Calculated properties

Compound  Symmetry  Case  Theory  Remark  Result  experiment
VNi  P21/m  -  SevenNet-l3i5 (machine-learned potential)  -  isotropic shear modulus μ (Hill approximation) 51.64 GPa; E_VRH 142.9 GPa; ν (Hill average) 0.384; longitudinal sound velocity v_l (polycrystalline) 5.946 km s⁻¹; speed of sound (shear waves, polycrystal) 2.584 km s⁻¹; θ_D from the mean sound velocity 382.0 K  -
MgGeN₂  R3m  -  PET-OMat-S (machine-learned potential)  -  stiffness matrix element C44 54.93 GPa; ν (Hill average) 0.266; longitudinal sound velocity v_l (polycrystalline) 7.191 km s⁻¹; speed of sound (shear waves, polycrystal) 4.059 km s⁻¹; θ_D from the mean sound velocity 582.0 K  -
Ga₃AlN₂Sb₂  Pmm2  -  LDA  doubtful: it includes the strain energy of another functional's geometry  heat of formation -0.13 eV/atom  -
L12 ZrAl₃  -  under 3 GPa pressure  EAM (force field)  -  lowest q = 0 optical phonon frequency ν_opt (minus sign if imaginary) 111.3 1/cm  -
GaN  -  strained +6.75% in shear between [1-100] and [11-20]  PBEsol+D4  -  calculated minimum vertical band gap 1.749 eV  unstrained GaN (P63mc): band gap = 3.44 eV (direct)
K₂ThCu₂S₄  C2/m  under 6 GPa pressure  PET-OMat-S+D3(BJ) (machine-learned potential)  -  average volume per atom 20.0 Å³/atom  -
RbBeSb  P-6m2  -  HSE06  -  heat of formation -0.28 eV/atom  -
KAlS2  I-42d  on the lattice of KAlSe2  DSH  -  calculated minimum vertical band gap 5.338 eV  -
CsCaLaCl6  P312  -  LDA  doubtful: it relaxed to a cell whose proportions differ from the given one's by over 8%  average volume per atom 33.7 Å³/atom  -
In₃Al₃P₂As₄  P3m1  -  r²SCAN  -  hole effective mass (harmonic mean over directions) 0.215 m₀  -
SnSTe  P6₃mc  +2% strain along [1-100], no Poisson relaxation  r2SCAN+D3(BJ)  without LO-TO splitting  highest-frequency Γ mode without LO–TO splitting 282 1/cm  -
Ba₂AgCuTe₂F₂  P-4m2  -  GGA-PBEsol  -  calculated minimum vertical band gap 1.304 eV  -